Computed values

DD-RSH-CAM gives a neutral Sr monovacancy in SrB2PbO6 (R-3) (supercell of 40 atoms) a calculated widest gap in the density of states around E_F of 3.014 eV, a calculated energy of the lowest unoccupied state relative to the highest occupied state of 0.483 eV, a cell spin magnetic moment of 2 Bohr magnetons and a maximum spin magnetic moment on a single atom of 0.217 Bohr magnetons.

DFT-r2SCAN predicts that the (101) face of WMo4Si3 (I4/mcm) (6.6-Å-thick slab) has a calculated electronic band gap of 0.00 eV.

TM gives HfTiRh2Si2 (Pmn2_1) a ΔE_f of -1.10 eV per atom.

DFT-r2SCAN gives an Al-for-Ga substitution (site 1 of 3) in Ba2Pd3Ga4Sn (C222) (1 of 12 replaced) a N(E) within ~0.4 eV of E_F of 0.513 states/eV per atom.

DFT-PBEsol predicts that P substituting for Al in CuAl2O4 (I41/amd) (1 in 8) has a substitution energy E_sub of 1.77 eV.

DFT-PBEsol predicts that ScBiSe3 (P2_1/m) has a ΔE_f of -1.02 eV per atom.

DFT-r2SCAN gives a Ta-for-Ge substitution in Gd2GeO5 (P2_1/c) (1 of 4 replaced) a cell spin magnetic moment of 57 Bohr magnetons and a maximum spin magnetic moment on a single atom of 6.948 Bohr magnetons.

DFT-HSE06 predicts that the (101) surface of PtSi (I4/mcm) (8.0 Å film) has an E_vac − E_F of 4.71 eV. Experiment gives PtSi (Pnma) a work function of 5.4 eV (300 K).